DFT results

With PBEsol, we obtain for Suzuki-type Na6MnCl8 (+3% strain along [110], no Poisson relaxation) (remark: doubtful) a mean electron effective mass of 6.95 electron masses.
With PBE, we obtain for a nanosheet of LaLuGeI2 (biaxial strain ε∥ = +2.4%) a mean electron effective mass of 0.28 electron masses.
Calculations on Ge5STe4 (Cm, No. 8) (under biaxial strain of +2.4% in the (001) plane, other dimensions fixed) with r²SCAN yield a mean electron effective mass of 0.25 electron masses.
With rSCAN, we obtain for Sc2InGaO6 (P-6m2, No. 187) a mean electron effective mass of 0.43 electron masses.
With PBE, we obtain for Li5PS4Cl2 (Amm2, No. 38) (-1.5% strain applied along the [010] axis) a mean electron effective mass of 1.23 electron masses.
Calculations on CSi2O6 (C2, No. 5) with vdW-DF-C09 yield a mean electron effective mass of 0.58 electron masses.
With SCAN, we obtain for SrMg2Sb2 (P-3m1, No. 164) a mean electron effective mass of 0.31 electron masses.
With PBEsol, we obtain for wurtzite MgTe (P63mc) (+3% uniaxial strain along [1-100]) a mean electron effective mass of 0.17 electron masses.
With PBEsol, we obtain for HfSiC2 (P63mc) a mean electron effective mass of 0.49 electron masses.
With PBE, we obtain for SnSi7C8 (R3m, No. 160) (ε_biax = -1% in the (0001) plane) (remark: doubtful: the gap is so narrow that the bands may be inverted) a mean electron effective mass of 0.46 electron masses.
Calculations on B5As2Sb3 (R3m) with TPSS yield a mean electron effective mass of 0.31 electron masses.
With PBEsol, we obtain for a sheet of CdMnCl4 (+1% uniaxial strain in its plane, at right angles to a shortest lattice vector) (remark: doubtful) a mean electron effective mass of 0.97 electron masses.